CCuIrSr2 (space group #123) was studied in r2SCAN+SOC, where its D(E) averaged from about 0.2 eV below to about 0.2 eV above E_F equals 0.336 states/eV per atom.
AlCNbTi (space group #164) was studied in r²SCAN, where its D(E) averaged from about 0.2 eV below to about 0.2 eV above E_F equals 0.285 states/eV per atom and its E − E(P-6m2) equals 24.80 meV atom⁻¹.
Nd2P2PdPt (space group #187) (on the lattice of La2PtPdP2) was studied in mBEEF, where its D(E) averaged from about 0.2 eV below to about 0.2 eV above E_F equals 1.617 states/eV per atom, its spin polarization near the Fermi level equals 88.09 % and its max. atomic spin moment m_s equals 3.111 μ_B.
ZrPt3Si2 (space group P6/mmm) (on the lattice of ZrCo3Si2) was studied in HSE, where its D(E) averaged from about 0.2 eV below to about 0.2 eV above E_F equals 0.324 states/eV per atom.